The (110) surface of MnFe6Sn (space group Cmmm) was studied in r²SCAN, where its surface energy per unit area equals 1.66 J m-2.

ZrOSe (space group No. 198) was studied in a fit to the RPA's screening (on r²SCAN's bands), where its range-separation parameter equals 1.36 Å⁻¹.

Within Boltzmann equation in r²SCAN, Sc3GeN2 (space group No. 164) (temperature: 300) (remark: without scattering by electrons; metallic, and in good metals electrons carry most of the heat; the lattice part leaves out scattering by electrons, so may be too high) is found to have a BTE-calculated mean phonon thermal conductivity κph at 300 K using the r²SCAN functional of 5.39 W m⁻¹ K⁻¹, a lattice thermal conductivity along the least conductive direction at 300 K (r2SCAN) of 4.44 W m⁻¹ K⁻¹ and a r2SCAN anisotropy ratio (max/min) of the lattice thermal conductivity κL at 300 K of 1.32.

aluminium selenide (space group No. 9) was studied in r²SCAN, where its lattice contribution to the thermal conductivity at 300 K, maximized over direction (Boltzmann equation, r2SCAN functional) equals 6.94 W m⁻¹ K⁻¹.

Within Boltzmann equation in the hybrid HSE06, scheelite calcium tungsten oxide (temperature: 300) is found to have an orientationally averaged κph at T = 300 K from the BTE with HSE06 force constants of 2.38 W m⁻¹ K⁻¹, a min. principal κL (300 K, BTE, HSE06) of 2.30 W m⁻¹ K⁻¹, a κL,max/κL,min at 300 K (HSE06, BTE) of 1.05, an average phonon broadening relative to mode frequency at 300 K from the BTE with the HSE06 hybrid functional of 3.16 % and a wave-like tunneling fraction of κL at 300 K from the Boltzmann transport equation with HSE06 of 14.61 %. Experiment gives CaWO4 (I41/a) a thermal conductivity of 4.6 W/(m K) (single crystal).

Zr4MgN5 (space group No. 12) was studied in r²SCAN, where its polarization-dependent reflectance difference (555 nm) equals 15 points.

In3Rh4Mn (space group No. 123) was studied in r²SCAN, where its magnetization M equals 0.59 μB per atom.

Zr5Si2As2 (space group No. 64) was studied in r²SCAN, where its ρph(300 K) along the best-conducting direction (r2SCAN) equals 44.02 μΩ-cm.

Within r²SCAN+rVV10, sodium octahydridotriborate (space group No. 31) is found to have a ΔHf of -0.21 eV atom⁻¹.

BaLi2GeTe4 (space group No. 121) was studied in r²SCAN, where its cell volume per atom equals 32.5 A^3/atom.

Within perturbation theory (r²SCAN), SrB2O4 (space group Pbcn) is found to have an electronic dielectric constant supplied to AMSET of 2.6.

CaGa2S4 (space group Cccm) was studied in r²SCAN (remark: without LO-TO splitting), where its highest Γ-point phonon frequency equals 413 cm^-1.

Zr4Sr3RaO12 (space group No. 123) was studied in r²SCANh, where its calculated band gap including spin-orbit coupling equals 4.62 eV, its crystallographic density Dx equals 6.02 g/cm³ and its decomposition energy (negative if stable) equals 38 meV atom⁻¹.

BaGa2O9As2 (space group No. 5) was studied in r²SCAN+U, where its magnetization M equals 0.00 μB per atom.

W2Bi3AsO12 (space group No. 1) was studied in r²SCAN, where its lattice thermal conductivity κa at 300 K from r2SCAN BTE calculations equals 2.45 W m⁻¹ K⁻¹, its BTE-calculated b-direction phonon thermal conductivity κph at 300 K in r2SCAN equals 2.45 W m⁻¹ K⁻¹, its phonon thermal conductivity along the c axis at 300 K from r2SCAN Boltzmann transport calculations equals 1.68 W m⁻¹ K⁻¹, its phonon mean free path at which the normalized cumulative κL reaches 0.5 (BTE with r2SCAN, T = 300 K) equals 12.2 nm, its r2SCAN-BTE orientationally averaged lattice thermal conductivity at 300 K in the isotopically pure limit equals 2.16 W m⁻¹ K⁻¹ and its 4ph scattering rate Γ_4ph normalised by the total rate for heat-carrying modes at 300 K (BTE with r2SCAN force constants) equals 10.1 %.

Within HSE06, Y3InO6 (space group Cmc21) (temperature: 300) is found to have a κL,c (300 K, BTE, HSE06) of 4.89 W m⁻¹ K⁻¹.